Calculations on WTi3C4 (R-3m, rhombohedral) ((10-10) plane strained biaxially by +0.8%) with PBEsol yield a DOS near E_F (about ±0.2 eV) of 0.271 states/eV per atom, a strain-induced change in total energy of 2.397 meV atom⁻¹ and a mean in-plane stress σ_∥ (positive = tensile) of 4.920 GPa. Calculations on cobalt monosilicide (Fm-3m, cubic) with rSCAN yield a DOS near E_F (about ±0.2 eV) of 0.685 states/eV per atom and an average Fermi velocity of 4.711 10⁵ m/s. Calculations on a sheet of SnCuO2 (uniaxially strained in-plane by +2.4%, normal to a shortest lattice vector) with PBE (remark: doubtful) yield a DOS near E_F (about ±0.2 eV) of 0.304 states/eV per atom and a strain-induced change in total energy of 3.006 meV atom⁻¹. With rSCAN, we obtain for 4H-Ag (P63/mmc) (+4.5% shear strain between [0001] and [11-20]) (remark: doubtful: the differences between the cells may be largely numerical noise or rounding) a DOS near E_F (about ±0.2 eV) of 0.261 states/eV per atom. Calculations on ordered Ga0.5Al0.5Ni (Fm-3m, cubic) with LDA yield a DOS near E_F (about ±0.2 eV) of 0.402 states/eV per atom and an average Fermi velocity of 7.447 10⁵ m/s. With PBEsol, we obtain for ζ-Nb4C3 (uniaxially strained by -1% along [11-20]) (remark: doubtful: the cells may differ in a second way, such as a distortion that only some of them made, so their differences needn't come from the stated change) a DOS near E_F (about ±0.2 eV) of 0.342 states/eV per atom, a strain-induced change in total energy of 0.159 meV atom⁻¹ and an applied uniaxial stress (σ > 0 for tension) of -3.405 GPa. With r2SCAN, we obtain for a sheet of Zr2HfSnTe8 (biaxial strain ε_∥ = +1.6%) a DOS near E_F (about ±0.2 eV) of 0.276 states/eV per atom. Calculations on NiAs-type molybdenum mononitride ((0001) plane strained biaxially by +1%) with PBEsol yield a DOS near E_F (about ±0.2 eV) of 0.459 states/eV per atom, an average Fermi velocity of 6.983 10⁵ m/s, a strain-induced change in total energy of 3.974 meV atom⁻¹ and a mean in-plane stress σ_∥ (positive = tensile) of 6.667 GPa.